- AlInP2 in Pmn21: LAK theoretical energy band gap 2.19 eV [expt.: Al0.5In0.5P (alloy, F-43m): smallest direct gap = 2.61 eV (film, 6e+17 carriers per cm³, p-type cladding layer in laser structure, photoreflectance)]
- CoIrZrMg in F-43m, (110) in-plane biaxial strain of +1.5%: WC theoretical energy band gap 0.00 eV
- GaKSSe in C2/m: r²SCAN+rVV10 theoretical energy band gap 1.63 eV
- SnSrP2O8 in C2/m: HSE06 hybrid DFT theoretical energy band gap 5.77 eV [expt.: SnSrP2O8 (phase not stated): optical gap = 3.76 eV (UV absorption edge, UV-Vis absorption)]